According to r²SCAN+rVV10, a free-standing (001) film of 12 cation layers cut from polar orthorhombic (Pca21) Hf0.5Zr0.5O2 (polar axis c, Hf and Zr in alternate planes, with 1 × (OH⁻ added on the positive face and H⁺ added on the negative face) per 26 Å² cell) (remark: not checked against measurements; sensitive to the arrangement of H; the k-mesh can miss a band edge) has an ionisation energy EI on the P+ side of 6.95 eV, an ionization potential of the negatively polarized surface of 6.33 eV, an E_vac − E_CBM at the positive polar face of 2.92 eV, an Eea (negatively polarised face) of 2.30 eV and a computed energy band gap (counting any surface states) of 4.0 eV.
According to r²SCAN+rVV10, an isolated slab with 5 metal-atom layers built from bulk P42/nmc ZrO₂ in the (101) orientation (hkl in the 3.6 × 3.6 × 5.2 Å cell setting, 5 H₂O/45 Å² adsorbed on each face) (remark: the same calculation in HSE06 missed its lab check; some molecules are loosely bound and turn easily; sensitive to the arrangement of H; the k-mesh can miss a band edge) has a bulk-based ionization potential (IP) of the surface with higher E_vac of 6.59 eV and an IP (bulk VBM, lower-vacuum-level side) of 5.38 eV.
At the one-shot HSE06 on r²SCAN+rVV10 orbitals and geometries level, an unsupported (011) nanosheet comprising 12 cationic layers of orthorhombic Pca21-HfO₂ (without surface passivation, polar axis along [001]) (remark: not checked against measurements; it may have no barrier to the lower form; only metastable; the k-mesh can miss a band edge) shows an ionisation energy EI on the P+ side of 4.03 eV, an ionization potential of the negatively polarized surface of 7.06 eV, an E_vac − E_CBM at the positive polar face of 1.43 eV, an Eea (negatively polarised face) of 4.46 eV and a computed energy band gap (counting any surface states) of 2.6 eV.
At the r²SCAN+rVV10 level, the 6-cation-layer unsupported (112) slab of anatase TiO₂ (space group I41/amd) (3 HF adsorbed on each surface per 29 Å² cell) (remark: not checked against measurements; some molecules are loosely bound and turn easily; sensitive to the arrangement of H; the k-mesh can miss a band edge) shows a two-surface average ionization energy (IE) of 8.12 eV, an electron affinity χ (two-surface average) of 5.30 eV and a computed energy band gap (counting any surface states) of 2.8 eV.
At the HSE06 on r²SCAN+rVV10 geometries level, a free-standing (11-20) film of 4 cation layers cut from hexagonal (P-3m1) La2O3 (clean slab, indexed to a 3.9 × 3.9 × 6.1 Å bulk cell) (remark: this method missed its lab check; the k-mesh can miss a band edge) shows an ionisation energy from the bulk band edge (mean of both faces) of 4.87 eV.
At the one-shot HSE06 on r²SCAN+rVV10 orbitals and geometries level, a free-standing (11-20) film of 6 cation layers cut from α (corundum, R-3c) Al2O3 (indexed on a 4.8 × 4.8 × 13.0 Å cell, with 1 × (O added as a peroxide) on each face per 36 Å² cell) (remark: this method missed its lab check; the k-mesh can miss a band edge) shows an ionisation energy from the bulk band edge (mean of both faces) of 9.78 eV.
At the one-shot HSE06 on r²SCAN+rVV10 orbitals and geometries level, a freestanding 6-cation-layer (100) slab cleaved from bulk C2/m β-Ga₂O₃ (2×1 slab with HCl adsorbed on both sides, 2 per 35 Å² on each, indexed to a 12.2 × 3.0 × 5.8 Å cell) (remark: this method missed its lab check; sensitive to the arrangement of H; the k-mesh can miss a band edge) shows an ionisation energy from the bulk band edge (mean of both faces) of 8.75 eV.
At the r²SCAN+rVV10 level, a free-standing (10-10) film of 8 cation layers cut from wurtzite (P63mc) AlN (bare) (remark: not checked against measurements; the k-mesh can miss a band edge) shows a two-surface average ionization energy (IE) of 5.84 eV, an electron affinity χ (two-surface average) of 2.62 eV and a computed energy band gap (counting any surface states) of 3.2 eV.